Computed values

Formula; Space group; Case; Method; Remark; Result
HfF4(100); -; reaction Hf* + 4 F* + 2 Hhfac(g) → Hf vacancy + HfF2(hfac)2(g) + 2 HF(g) at a top Hf atom (originally bonded to 6 F), 1.52 nm² supercell; ωB97M-V//r²SCAN+rVV10; r2SCAN+rVV10 missed its lab check on which materials etch; overall ΔE per removed atom 3.05 eV
otherwise clean Si(001)-2×1 with one P atom in the nearest top site of the same kind that isn't bonded to the site; -; "reaction SiH2Cl* → SiH2* + Cl* (decomposition of an adsorbed fragment; the group's Cl moves to a surface Si atom that is three or more bonds from its site, and its Si atom bonds to a surface Si atom that is two bonds from its site) at the two atoms of one dimer (Si-SiH2Cl and Si-Cl), 2.36 nm² supercell"; r²SCAN+rVV10; -; "TS distance between the Cl and Si atoms that become bonded 2.29 Å; d(Si–Si) at the TS (bond formed) 3.09 Å; d(Si–Cl) at the TS (bond cleaved) 2.51 Å; lower bound on the size of the imaginary frequency along the reaction coordinate at the TS 176 cm^-1"
gas-phase dissociative ionization e⁻ + Rh(acac)(chd) → Rh(acac)⁺ + chd + 2 e⁻; -; acac: acetylacetonato, chd: 1,3-cyclohexadiene; B2GP-PLYP-D3(BJ)//ωB97X-D3(BJ); not checked against measurements; reaction threshold energy from thermochemistry at 0 K 10.57 eV
polar Pca2₁ HfO2 with cation-site fractions of 12.5% Al and 12.5% Nb; -; unstressed, disorder represented by a single Hf24Al4Nb4O64 quasirandom cell; r²SCAN+rVV10; -; "average low-frequency dielectric constant at constant strain 24.5; static dielectric constant for E ∥ a (long axis), clamped cell 18.8; static dielectric constant along b at fixed strain 27.2; ε_cc(0) at fixed strain, c being the polar axis 27.7"
monoclinic hafnium oxide; -; chromium replacing hafnium, charge -1, spin 3/2, about C1 symmetry, nucleus: Hf with 7 O at 2.04 to 2.27 Å, 3.29 Å from the atom with the most spin; PBEsol on HSE06 geometries; -; Voronoi atomic spin population ρ 0.007 electrons
BF3 adsorbate on a hydroxylated monoclinic ZrO2(-111) surface with a bridging OH coverage of 4.5 per nm²; -; adsorbed without dissociation, 0.75/nm²; rev-vdW-DF2//r²SCAN+rVV10; "not checked against measurements; a bond of the surface opens"; ΔE_ads (negative means binding) -1.90 eV
face-centered cubic iridium; -; diffusion of iridium-site palladium via iridium vacancies, path: the lowest for long-range travel; DFT-PBEsol; "a rival form or path lies close; this method missed its lab check"; "activation energy for migration under hydrostatic strain, volume change -1.5% 2.901 eV; activation energy for migration under hydrostatic strain, volume change +1.5% 2.659 eV; migration energy at -2% biaxial strain in the (111) plane for the most favorable orientation 2.893 eV; migration energy at +2% biaxial strain in the (111) plane for the most favorable orientation 2.438 eV; E_m under [100] uniaxial stress at -1% strain (most favourable orientation) 2.719 eV; E_m under [100] uniaxial stress at +1% strain (most favourable orientation) 2.591 eV"
the gas-phase ion-pair formation e⁻ + iPr-amd → (CH3)2CHNCNCH(CH3)2⁺ + CH3⁻ + e⁻; -; parent molecule: the neutral radical of the N,N'-diisopropylacetamidinato ligand; ωB97M-V//ωB97X-D3(BJ); not checked against measurements; reaction threshold energy from thermochemistry at 0 K 9.36 eV
thermal ALD of Mo on Mo(110) from MoOCl3, then CH3CH2I, then H2; -; doses: 10 Pa for 2 s then 100 Pa for 10 s then 100 Pa for 10 s, with 5 s purges; a mean-field microkinetic model on RPBE//rev-vdW-DF2 (worse than guessing on published processes); "this model missed its lab check; saturation is unsure, as dense layers rebuild the surface; no growth of Mo; that may be false, as this functional puts deposition too far uphill; not yet steady"; net GPC (Mo, 300 °C) 0.11 atoms/nm²
gaseous Al(OSiH2OSiH2CH3)(CH3CH(CH3)O)(CH3); -; -; ωB97X-D3(BJ); -; molecular dipole moment 1.72 D
wurtzite aluminum nitride; P63mc; nitrogen-on-aluminum antisite defect, charge -3, spin 1/2, about C1 symmetry, nucleus: Al with 5 N at 1.83 to 2.17 Å, 1.97 Å from the atom with the most spin; DD-PBE0 on HSE06 geometries; the isotropic part lacks core polarization; "²⁷Al isotropic hyperfine coupling constant -13.4 MHz; axial hyperfine coupling constant b of ²⁷Al with A∥ = a + 2b 0.49 MHz"
alpha-Si3N4; P31c; interstitial Ar; DD-RSH-CAM; "the carriers may be the host's own; a lower state may be missing; a charge may not be stable; this method missed its lab check"; "(0/-2) CTL above the VBM 6.28 eV; (0/-2) CTL below the CBM 0.97 eV"